When InN(11-20) (3.6 Å thick layer) is calculated with HSEsol, the calculated bandgap energy is 1.97 eV. In the lab, bulk InN (P63mc) shows a band gap of 0.7 eV (300 K, direct).

When LiCa3MgB3N6 in R-3m is calculated with LDA, the calculated bandgap energy is 2.00 eV.

When Ga3PSb2(100) in I-4m2 (6.3 Å thick layer) is calculated with GGA-PBE, the calculated bandgap energy is 0.00 eV.

We ran HSE06@PBE on Zn2GaAl2InO8 in C2/m and found that its calculated bandgap energy is 3.94 eV.

We ran GGA-PBE on ordered W0.2Mo0.8(100) in C2/m (19.4 Å thick layer) and found that its calculated bandgap energy is 0.00 eV.

We ran HSE06@PBE on Na6B2Se5S in P1 and found that its calculated bandgap energy is 3.11 eV.

We ran r²SCAN on CaGeSi(11-20) in R3m (5.9 Å thick layer) and found that its calculated bandgap energy is 0.00 eV.

We ran rev-vdW-DF2 on a two-dimensional structure of MoPI in P6_3mc (4-layer slab) and found that its calculated bandgap energy is 0.00 eV.

When LaZrBr2 in R3m is calculated with vdW-DF-C09, the calculated bandgap energy is 0.00 eV.

When TiGeN2O in Cc is calculated with HSE, the calculated bandgap energy is 3.98 eV.

We ran HSE on Sc2InGaN4 in Pmm2 and found that its calculated bandgap energy is 2.80 eV.

We ran r²SCAN on Cs4PBr in R-3m (remark: doubtful: the gap is so narrow that the bands may be crossed or inverted) and found that its calculated bandgap energy is 0.11 eV.